Calculated properties

When the (110) surface of AgIn2SbTe2 [Cmc21] (13.7 Å film) is calculated with LDA, the E_vac − E_CBM is 4.4 eV.